Task: estimate the r2SCAN+rVV10 result for tricarbonyl(trimethylenemethane)ruthenium adsorbed on a full inhibitor layer of 3-hexyne (bound by hexyne → C6H9* + ½ H2; 3.2 per nm²) on clean (0001) facet of Ru (cell footprint 1.57 nm²).
Answer: nearest molecule-to-inhibitor H-H distance 2.21 Å, precursor Ru height relative to the top of the undisturbed layer (highest heavy atom) 2.8 Å and Bader charge of the adsorbate -0.02 e